First-principles data

[HSE06 on r2SCAN geometries] amorphous mixed oxide of indium, gallium and zinc in the atomic proportions 3:1:1, O atom (bonded to 1 In and 2 Ga; 3.33 Å from the defect) at an O vacancy holding one H (charge -1; as H on metal; the missing O was bonded to 3 In and 1 Ga; nearest metals Ga at 1.6 Å, In at 1.8 Å, In at 2.3 Å, In at 2.7 Å and In at 3.4 Å) (remark: such values missed their lab check; a learned potential made the glass; metals trap two of the electrons, and in HSE06 such forms are almost never as stable as charge +1): electric quadrupole coupling constant C_Q of the O-17 nucleus = 5.67 MHz
[r2SCAN] amorphous mixed oxide of indium, gallium and zinc in the atomic proportions 2:3:1, O atom (bonded to 2 Ga and 1 Zn; to 2 Ga and 2 Zn without the defect; 2.23 Å from the defect) at an O vacancy (charge +2; the missing O was bonded to 1 In and 2 Ga; nearest metals Ga at 2.4 Å, In at 2.5 Å, Ga at 3.4 Å, In at 3.4 Å and Ga at 3.4 Å) (remark: such values missed their lab check; a learned potential made the glass; includes a lasting rearrangement of the glass; the sign means little, as η is near 1): electric quadrupole coupling constant C_Q of the O-17 nucleus = 4.79 MHz, quadrupole asymmetry parameter η = 0.97
[HSE06 on r2SCAN geometries] amorphous In-Ga-Zn oxide (In:Ga:Zn = 2:1:3), O atom (bonded to 4 Zn; 3.42 Å from the defect) at an O vacancy (charge +2; the missing O was bonded to 2 In and 2 Zn; nearest metals In at 2.3 Å, In at 2.6 Å, Zn at 2.7 Å, Zn at 3.0 Å and Zn at 3.1 Å) (remark: such values missed their lab check; a learned potential made the glass): electric quadrupole coupling constant C_Q of the O-17 nucleus = -2.30 MHz
[LAK on r2SCAN geometries] amorphous mixed oxide of indium, gallium and zinc in the atomic proportions 10:1:1, O atom (bonded to 2 In and 1 Ga; 3.87 Å from the defect) at an O vacancy (charge +2; the missing O was bonded to 4 In; nearest metals In at 2.2 Å, In at 2.4 Å, In at 2.7 Å, In at 2.8 Å and In at 3.5 Å) (remark: such values missed their lab check; a learned potential made the glass): electric quadrupole coupling constant C_Q of the O-17 nucleus = -2.70 MHz
[r2SCAN] amorphous mixed oxide of indium, gallium and zinc in the atomic proportions 1:3:2, O atom (bonded to 2 Ga and 1 Zn; 3.49 Å from the defect) at interstitial H (charge +1; as a hydroxyl; nearest metals Ga at 2.4 Å, Zn at 2.6 Å, Ga at 2.7 Å, Ga at 2.9 Å and Zn at 3.0 Å) (remark: such values missed their lab check; a learned potential made the glass): electric quadrupole coupling constant C_Q of the O-17 nucleus = 5.94 MHz, quadrupole asymmetry parameter η = 0.20
[r2SCAN with semicore states] amorphous In-Zn oxide (In:Zn = 2:1), O atom (bonded to 4 In at 2.10 to 2.61 Å), defect-free, quenched sample 8 (remark: such values missed their lab check; a learned potential made the glass): electric quadrupole coupling constant C_Q of the O-17 nucleus = -1.84 MHz
[LAK on r2SCAN geometries] amorphous oxide of In and Ga in the atomic ratio 3:1, O atom (bonded to 4 In at 2.17 to 2.25 Å), no defects, quench #7 (remark: such values missed their lab check; a learned potential made the glass; the sign means little, as η is near 1): electric quadrupole coupling constant C_Q of the O-17 nucleus = -1.38 MHz
[LAK on r2SCAN geometries] amorphous oxide of In and Ga in the atomic ratio 2:1, O atom (bonded to 3 In; 2.82 Å from the defect) at an O vacancy (charge 0; the missing O was bonded to 2 In and 1 Ga; nearest metals In at 1.7 Å, Ga at 1.9 Å, In at 2.4 Å, In at 3.4 Å and In at 3.4 Å) (remark: such values missed their lab check; a learned potential made the glass; it may ionize in a larger cell): electric quadrupole coupling constant C_Q of the O-17 nucleus = 4.59 MHz
[LAK on r2SCAN geometries] amorphous oxide of Ga and Zn in the atomic ratio 5:1, O atom (bonded to 3 Ga at 1.84 to 1.86 Å) (the lower in coupling of 2 such), no defects, quench #6 (remark: such values missed their lab check; a learned potential made the glass): electric quadrupole coupling constant C_Q of the O-17 nucleus = 5.68 MHz
[LAK on r2SCAN geometries] amorphous oxide of In and Zn in the atomic ratio 1:1, O atom (neighbours Zn at 1.95 Å (which has 4 O), In at 2.07 Å (5 O), In at 2.14 Å (6 O), In at 2.25 Å (5 O); 2.55 Å from the defect) at an O vacancy (charge 0; the missing O was bonded to 3 In and 1 Zn; nearest metals Zn at 1.6 Å, In at 2.0 Å, In at 2.0 Å, In at 2.9 Å and In at 3.1 Å) (remark: such values missed their lab check; a learned potential made the glass; the sign means little, as η is near 1): electric quadrupole coupling constant C_Q of the O-17 nucleus = 1.44 MHz, quadrupole asymmetry parameter η = 0.99
[HSE06 on r2SCAN geometries] amorphous mixed oxide of indium, gallium and zinc in the atomic proportions 1:4:1, O atom (bonded to 2 In and 1 Ga; 2.80 Å from the defect) at interstitial H (charge +1; as a hydroxyl; nearest metals Ga at 2.4 Å, Ga at 2.4 Å, Ga at 2.7 Å, In at 3.1 Å and Ga at 3.1 Å) (remark: such values missed their lab check; a learned potential made the glass): electric quadrupole coupling constant C_Q of the O-17 nucleus = 5.35 MHz
[HSE06 on r2SCAN geometries] amorphous In-Ga-Zn oxide (In:Ga:Zn = 1:2:1), O atom (neighbours Ga at 1.87 Å (which has 5 O), Ga at 1.88 Å (3 O), In at 2.08 Å (5 O); 2.57 Å from the defect) at an O vacancy (charge 0; the missing O was bonded to 1 In and 2 Ga; nearest metals Ga at 1.6 Å, Ga at 1.6 Å, In at 2.9 Å, Ga at 3.1 Å and Zn at 3.1 Å) (remark: such values missed their lab check; a learned potential made the glass): electric quadrupole coupling constant C_Q of the O-17 nucleus = 4.37 MHz, quadrupole asymmetry parameter η = 0.19
[r2SCAN] amorphous oxide of In and Zn in the atomic ratio 1:2, O atom (bonded to 1 In and 3 Zn; 3.24 Å from the defect) at an O vacancy holding one H (charge +1; as H on metal; the missing O was bonded to 4 Zn; nearest metals Zn at 1.9 Å, Zn at 1.9 Å, Zn at 2.4 Å, Zn at 3.1 Å and Zn at 3.2 Å) (remark: such values missed their lab check; a learned potential made the glass): electric quadrupole coupling constant C_Q of the O-17 nucleus = 3.26 MHz, quadrupole asymmetry parameter η = 0.85
[r2SCAN] amorphous oxide of In and Zn in the atomic ratio 1:3, O atom (bonded to 2 In and 2 Zn; 2.77 Å from the defect) at interstitial H (charge -1; as a hydroxyl; nearest metals Zn at 2.3 Å, Zn at 2.5 Å, Zn at 2.7 Å, In at 2.7 Å and In at 2.7 Å) (remark: such values missed their lab check; a learned potential made the glass; it may ionize in a larger cell; metals trap two of the electrons, and in HSE06 such forms are almost never as stable as charge +1; the sign means little, as η is near 1): electric quadrupole coupling constant C_Q of the O-17 nucleus = 2.88 MHz, quadrupole asymmetry parameter η = 0.93
[LAK on r2SCAN geometries] am-Ga₂O₃, O atom (bonded to 3 Ga; 3.40 Å from the defect) at an O vacancy (charge +2; the missing O was bonded to 3 Ga; nearest metals Ga at 1.6 Å, Ga at 2.0 Å, Ga at 2.1 Å, Ga at 3.6 Å and Ga at 3.6 Å) (remark: such values missed their lab check; a learned potential made the glass; includes a lasting rearrangement of the glass): electric quadrupole coupling constant C_Q of the O-17 nucleus = 4.37 MHz
[HSE06 on r2SCAN geometries] low-density a-InGaZnO₄ model with ρ = 4.75 g·cm⁻³, O atom (bonded to 2 In, 1 Ga and 1 Zn; 3.41 Å from the defect) at two interstitial H from a split H2 (charge 0; as one H on metal and a hydroxyl; the metals nearest to either H are Zn at 1.9 Å, In at 1.9 Å, Ga at 2.4 Å, In at 2.5 Å and Zn at 3.2 Å) (remark: such values missed their lab check; a learned potential made the glass): electric quadrupole coupling constant C_Q of the O-17 nucleus = 2.08 MHz
[HSE06 on r2SCAN geometries] amorphous mixed oxide of indium, gallium and zinc in the atomic proportions 5:1:3, O atom (bonded to 1 Ga and 2 Zn; 2.87 Å from the defect) at interstitial H (charge -1; as a hydroxyl; nearest metals Zn at 2.5 Å, Zn at 2.8 Å, In at 2.8 Å, In at 2.8 Å and Zn at 2.8 Å) (remark: such values missed their lab check; a learned potential made the glass; it may ionize in a larger cell; metals trap two of the electrons, and in HSE06 such forms are almost never as stable as charge +1; includes a lasting rearrangement of the glass): electric quadrupole coupling constant C_Q of the O-17 nucleus = 4.84 MHz
[HSE06 on r2SCAN geometries] amorphous In-Zn oxide (In:Zn = 5:1), O atom (bonded to 3 In; 3.28 Å from the defect) at an O vacancy (charge 0; the missing O was bonded to 4 In; nearest metals In at 1.9 Å, In at 1.9 Å, In at 2.3 Å, In at 2.4 Å and In at 3.8 Å) (remark: such values missed their lab check; a learned potential made the glass; it may ionize in a larger cell): electric quadrupole coupling constant C_Q of the O-17 nucleus = 4.46 MHz
[HSE06 on r2SCAN geometries] amorphous oxide of Ga and Zn in the atomic ratio 1:1, O atom (bonded to 1 Ga and 3 Zn; 3.04 Å from the defect) at an O vacancy (charge 0; the missing O was bonded to 2 Ga and 1 Zn; nearest metals Ga at 1.5 Å, Ga at 1.7 Å, Zn at 2.5 Å, Ga at 3.5 Å and Ga at 3.8 Å) (remark: such values missed their lab check; a learned potential made the glass): electric quadrupole coupling constant C_Q of the O-17 nucleus = 2.27 MHz
[LAK on r2SCAN geometries] amorphous In-Ga oxide (In:Ga = 1:2), O atom (bonded to 3 Ga; 2.37 Å from the defect) at an O vacancy holding one H (charge -1; as H on metal; the missing O was bonded to 1 In and 3 Ga; nearest metals Ga at 1.4 Å, Ga at 2.0 Å, Ga at 2.3 Å, In at 3.1 Å and Ga at 3.3 Å) (remark: such values missed their lab check; a learned potential made the glass; metals trap two of the electrons, and in HSE06 such forms are almost never as stable as charge +1): electric quadrupole coupling constant C_Q of the O-17 nucleus = 5.16 MHz
[r2SCAN] amorphous oxide of Ga and Zn in the atomic ratio 2:1, O atom (bonded to 2 Ga and 1 Zn; 2.72 Å from the defect) at interstitial H (charge +1; as a hydroxyl; nearest metals Ga at 2.4 Å, Zn at 2.4 Å, Ga at 2.6 Å, Ga at 3.1 Å and Ga at 3.3 Å) (remark: such values missed their lab check; a learned potential made the glass): electric quadrupole coupling constant C_Q of the O-17 nucleus = 5.35 MHz, quadrupole asymmetry parameter η = 0.45
[r2SCAN with semicore states] amorphous In-Zn oxide (In:Zn = 1:5), O atom (bonded to 4 Zn at 1.88 to 2.03 Å), defect-free, quenched sample 4 (remark: such values missed their lab check; a learned potential made the glass): electric quadrupole coupling constant C_Q of the O-17 nucleus = -1.51 MHz
[r2SCAN] amorphous oxide of In and Ga in the atomic ratio 1:5, O atom (bonded to 2 In and 1 Ga; 2.76 Å from the defect) at an O vacancy holding one H (charge -1; as H on metal; the missing O was bonded to 3 Ga; nearest metals Ga at 1.7 Å, Ga at 1.8 Å, Ga at 2.2 Å, In at 3.2 Å and Ga at 3.4 Å) (remark: such values missed their lab check; a learned potential made the glass; metals trap two of the electrons, and in HSE06 such forms are almost never as stable as charge +1): electric quadrupole coupling constant C_Q of the O-17 nucleus = 5.15 MHz, quadrupole asymmetry parameter η = 0.51
[LAK on r2SCAN geometries] am-In₂O₃, O atom (bonded to 3 In; 3.61 Å from the defect) at interstitial H (charge -1; as H on metal; nearest metals In at 1.7 Å, In at 3.1 Å, In at 3.1 Å, In at 3.2 Å and In at 3.5 Å) (remark: such values missed their lab check; a learned potential made the glass; usually not the lowest form at this charge; includes a lasting rearrangement of the glass): electric quadrupole coupling constant C_Q of the O-17 nucleus = 4.93 MHz